Computed values

Ba3SeO6 (R-3) was studied in HSE06, where its lattice constant a equals 6.117 Å, its lattice constant c equals 14.53 Å, its density equals 6.212 g/cm³, its mean distance to the nearest neighbour equals 2.072 Å and its mean distance from Ba to its 6 nearest neighbours equals 2.745 Å. tetragonal Pd5CuTi2 (I4/mmm, no. 139) (biaxial ε_∥ = -1.2%, (001) plane) was studied in r2SCAN, where its lattice constant a equals 5.481 Å, its lattice constant c equals 7.644 Å, its density equals 10.00 g/cm³, its mean distance to the nearest neighbour equals 2.721 Å, its shortest distance from Pd to its first shell of neighbours equals 2.721 Å and its longest distance from Pd to its first shell of neighbours equals 2.740 Å. orthorhombic Al2GaN3 (Imm2, no. 44) (uniaxially strained by -0.75% along [001]) was studied in r2SCAN, where its lattice constant a equals 3.130 Å, its lattice constant b equals 9.389 Å, its lattice constant c equals 4.376 Å, its density equals 4.280 g/cm³, its mean distance to the nearest neighbour equals 1.895 Å and its shortest distance from Ga to its first shell of neighbours equals 1.946 Å. rock-salt VC was studied in r2SCAN, where its lattice constant a equals 4.144 Å, its density equals 5.875 g/cm³, its mean distance to the nearest neighbour equals 2.072 Å and its mean distance from V to its 6 nearest neighbours equals 2.072 Å. When it is measured, a = 4.182 Å (293 K) and the density is 5.77 g/cm³ (specific gravity). Within r²SCAN+D3(BJ), trigonal SiP (P-3m1, no. 164) is found to have a lattice constant a of 3.520 Å, a lattice constant c of 7.610 Å, a density of 2.402 g/cm³, a mean distance to the nearest neighbour of 2.256 Å, a shortest distance from P to its first shell of neighbours of 2.256 Å and a longest distance from P to its first shell of neighbours of 2.256 Å. When SiP (Cmc21) is measured, the density is 2.4 g/cm³ (powder). Within HSE06, rhombohedral GaCdSbS (R3m, no. 160) (biaxial ε_∥ = -0.8%, (11-20) plane) is found to have a lattice constant a of 4.247 Å, a lattice constant c of 20.60 Å, a density of 5.169 g/cm³, a mean distance to the nearest neighbour of 2.468 Å, a shortest distance from Ga to its first shell of neighbours of 2.329 Å and a longest distance from Ga to its first shell of neighbours of 2.616 Å. GeSn4C (Cm) (at 3 GPa) was studied in r2SCAN, where its lattice constant a equals 13.59 Å, its lattice constant b equals 4.066 Å, its lattice constant c equals 5.899 Å, its density equals 6.287 g/cm³, its mean distance to the nearest neighbour equals 2.276 Å and its shortest distance from Ge to its first shell of neighbours equals 1.967 Å. Within r2SCAN, tetragonal SnGa2MgN4 (I-42m, no. 121) is found to have a lattice constant a of 4.648 Å, a lattice constant c of 9.338 Å, a density of 5.573 g/cm³ and a mean distance to the nearest neighbour of 1.994 Å. Within r2SCAN, monoclinic PbSnAu2Ag2O4 (C2, no. 5) is found to have a lattice constant a of 8.387 Å, a lattice constant b of 9.100 Å, a lattice constant c of 6.050 Å, a density of 9.562 g/cm³, a mean distance to the nearest neighbour of 2.096 Å and a β of the conventional cell of 131.2 °. orthorhombic ordered Hf0.5Ti0.5Nb4 (Cmmm, no. 65) was studied in PBEsol, where its lattice constant a equals 4.645 Å, its lattice constant b equals 23.36 Å, its lattice constant c equals 3.267 Å, its density equals 9.083 g/cm³, its mean distance to the nearest neighbour equals 2.819 Å and its shortest distance from Nb to its first shell of neighbours equals 2.791 Å. rhombohedral Zn3CdMgO5 (R3m, no. 160) was studied in HSE06, where its lattice constant a equals 3.285 Å, its lattice constant c equals 40.79 Å, its density equals 5.395 g/cm³ and its mean distance to the nearest neighbour equals 1.986 Å. Within r2SCAN, tetragonal IrRuBaAs2 (I-4m2, no. 119) is found to have a lattice constant a of 4.118 Å, a lattice constant c of 12.73 Å, a density of 8.931 g/cm³ and a mean distance to the nearest neighbour of 2.641 Å. Within HSE06, rhombohedral Ga4C3 (R-3m, no. 166) (biaxial ε_∥ = +1.6%, (0001) plane) is found to have a lattice constant a of 3.427 Å, a lattice constant c of 26.09 Å, a density of 5.913 g/cm³, a mean distance to the nearest neighbour of 2.020 Å, a shortest distance from Ga to its first shell of neighbours of 1.977 Å and a longest distance from Ga to its first shell of neighbours of 2.223 Å. Pt2AgAu (P2/m) (+2% biaxial strain in the (001) plane) was studied in r2SCAN, where its lattice constant a equals 4.958 Å, its lattice constant b equals 2.859 Å, its lattice constant c equals 4.929 Å, its density equals 17.52 g/cm³, its mean distance to the nearest neighbour equals 2.849 Å and its shortest distance from Ag to its first shell of neighbours equals 2.849 Å. tetragonal Sn3HfO8 (P-4m2, no. 115) was studied in r2SCAN, where its lattice constant a equals 3.979 Å, its lattice constant c equals 10.41 Å, its density equals 6.672 g/cm³, its mean distance to the nearest neighbour equals 2.052 Å, its shortest distance from Hf to its first shell of neighbours equals 2.063 Å and its longest distance from Hf to its first shell of neighbours equals 2.137 Å. Within r2SCAN, triclinic GaHg2CuTeS3 (P1, no. 1) is found to have a lattice constant a of 5.824 Å, a lattice constant b of 5.852 Å, a lattice constant c of 6.936 Å, a density of 6.535 g/cm³ and a mean distance to the nearest neighbour of 2.401 Å.